First-principles data

ordered Ta0.5Nb0.5Si2(311) surface [F222, no. 22], slab: large / BEEF-vdW, on RPBE's structures / ΔE_ads of H* (DFT, BEEF-vdW): -0.17 eV
CoTe3(001) surface [Pnnm, no. 58], slab: large / BEEF-vdW, on RPBE's structures / ΔE_ads of H* (DFT, BEEF-vdW): 0.19 eV / ΔE_ads of S* (DFT, BEEF-vdW): -0.13 eV / E_ads(H) − E_ads(S) (BEEF-vdW): 0.32 eV
As2W(20-1) surface [C2/m, no. 12], slab: large / BEEF-vdW, on RPBE's structures / ΔE_ads of H* (DFT, BEEF-vdW): -0.07 eV / ΔE_CO* (BEEF-vdW): -0.95 eV / BEEF-vdW adsorption energy difference E_ads(H) − E_ads(CO): 0.88 eV
C3TaTi2(01-12) surface [P-3m1, no. 164], slab: large / BEEF-vdW, on RPBE's structures / ΔE_ads of H* (DFT, BEEF-vdW): -0.22 eV
C3NTi4(100) surface [I4/mmm, no. 139], slab: large / BEEF-vdW, on RPBE's structures / ΔE_ads of H* (DFT, BEEF-vdW): -0.13 eV
E-phase NiSiTi(101) surface, slab: large / BEEF-vdW, on RPBE's structures / ΔE_ads of H* (DFT, BEEF-vdW): -0.77 eV
Pd7Te3(11-2) surface [C2/m, no. 12] / BEEF-vdW, on RPBE's structures / ΔE_ads of H* (DFT, BEEF-vdW): -0.04 eV / ΔE_ads of O* (DFT, BEEF-vdW): 1.76 eV / E_ads(H) − E_ads(O) (BEEF-vdW): -1.79 eV
Pd6Pb2B [Fm-3m], (111) surface, slab: large / BEEF-vdW, on RPBE's structures / ΔE_ads of H* (DFT, BEEF-vdW): -0.15 eV / ΔE_ads of S* (DFT, BEEF-vdW): -0.92 eV / E_ads(H) − E_ads(S) (BEEF-vdW): 0.77 eV
ordered Hf2.5Zr0.5S4(100) surface [Cm, no. 8], slab: large / BEEF-vdW, on RPBE's structures / ΔE_ads of H* (DFT, BEEF-vdW): 0.05 eV
Sr3NiCu2 [Cmcm], (010) surface / BEEF-vdW, on RPBE's structures / ΔE_ads of H* (DFT, BEEF-vdW): -0.36 eV / ΔE_N2* (BEEF-vdW): -0.48 eV / BEEF-vdW adsorption energy difference E_ads(H) − E_ads(N2): 0.12 eV
Nb4Si3P5 [P-42m], (001) surface, slab: large / BEEF-vdW, on RPBE's structures / ΔE_ads of H* (DFT, BEEF-vdW): -0.28 eV
ordered Ta0.5Nb0.5S2(0001) surface [P-6m2, no. 187], slab: large / BEEF-vdW, on RPBE's structures / ΔE_ads of H* (DFT, BEEF-vdW): 0.01 eV